Simulation summary

The recoil ejection of HfF from the surface of HfO2(-111) (monoclinic, fluorinated, 18.3 F/nm²) (kick along the outward normal to the group HfF as a whole, which has 4 Hf-O and 4 Hf-F bonds to the surface and whose Hf lies 2.02 Å below the highest atom, 1.31 nm² cell at 0 K, one trajectory after a recoil of 12.42 eV, the departing fragment being the kicked atoms with any ligands that hung on them, less any that have broken away) was studied in r²SCAN molecular dynamics (remark: may be off, as the trajectory didn't conserve energy well), where its M_frag (atomic spheres) at 15.71 fs equals 0.00 μ_B, its M_frag (atomic spheres) at 32.27 fs equals 0.00 μ_B, its M_frag (atomic spheres) at 47.99 fs equals 0.00 μ_B, its M_frag (atomic spheres) at 67.23 fs equals 0.00 μ_B, its M_frag (atomic spheres) at 85.19 fs equals 0.00 μ_B and its M_frag (atomic spheres) at 109.19 fs equals 0.00 μ_B.
The recoil ejection of ZnF from the surface of reconstructed amorphous InGaZnO4 with OH, plus 3.4 HF per nm² (kick along the outward normal to the group ZnF as a whole with ligands that it shared with its neighbours, which has 3 Zn-O and 1 F-Zn bonds to the surface and whose Zn lies 1.29 Å below the highest atom, 1.16 nm² cell at 0 K, one trajectory after a recoil of 8.927 eV, the departing fragment being the kicked atoms with any ligands that hung on them, less any that have broken away) was studied in r²SCAN molecular dynamics (remark: may be off, as the trajectory didn't conserve energy well; a learned potential made the glass), where its M_frag (atomic spheres) at 11.8 fs equals 0.00 μ_B, its M_frag (atomic spheres) at 23.8 fs equals 0.00 μ_B, its M_frag (atomic spheres) at 35.8 fs equals 0.00 μ_B, its M_frag (atomic spheres) at 50.8 fs equals 0.00 μ_B, its M_frag (atomic spheres) at 67.3 fs equals 0.00 μ_B and its M_frag (atomic spheres) at 88.3 fs equals 0.00 μ_B.